Computed values

The etch step (*Si)2SiBr2 → the surface without it + SiBr2(g) (SiBr2 leaving; once the site has reacted with 1 HBr) on Si(111), with one Br on each top Si atom (1.15 nm² cell) was studied in transition-state theory on RPBE//r2SCAN+rVV10 (remark: r2SCAN+rVV10 missed its lab check on barriers; includes the strain of a crowded layer; other bonds change too), where its log10 of the rate constant for crossing the barrier (in s⁻¹) at 25 °C equals 6.9, its log10 of the rate constant for crossing the barrier (in s⁻¹) at 250 °C equals 9.8 and its log10 of the rate constant for crossing the barrier (in s⁻¹) at 600 °C equals 11.4.